Sc$_{4}$Ru$_{2}$CuSn [R$\bar{3}$m]
functional: r²SCAN
field gradient Vzz (Ru): -0.12 ×10²¹ V/m²
field gradient's asymmetry (Ru): 0.00
quadrupole coupling size (Ru): 1.37 MHz
highest NQR line (Ru): 0.411 MHz
field gradient Vzz (Cu): 0.69 ×10²¹ V/m²
field gradient's asymmetry (Cu): 0.00

Pd$_{2}$CuAl [P4/mmm]
functional: r²SCAN
field gradient Vzz (Pd): -1.39 ×10²¹ V/m²
field gradient's asymmetry (Pd): 0.00
quadrupole coupling size (Pd): 22.2 MHz
highest NQR line (Pd): 6.67 MHz
field gradient Vzz (Cu): 1.13 ×10²¹ V/m²
field gradient's asymmetry (Cu): 0.00

CaMg$_{2}$MoN$_{4}$ [Pmn2$_{1}$]
functional: r²SCAN
field gradient Vzz (Ca): -2.30 ×10²¹ V/m²
field gradient's asymmetry (Ca): 0.10
quadrupole coupling size (Ca): 2.27 MHz
highest NQR line (Ca): 0.486 MHz
field gradient Vzz (Mg): 0.65 ×10²¹ V/m²
field gradient's asymmetry (Mg): 0.32

HfNb$_{3}$Ga$_{2}$C$_{2}$ [P3m1]
functional: r²SCAN
field gradient Vzz (Hf): 10.9 ×10²¹ V/m²
field gradient's asymmetry (Hf): 0.00
quadrupole coupling size (Hf): 888 MHz
highest NQR line (Hf): 190 MHz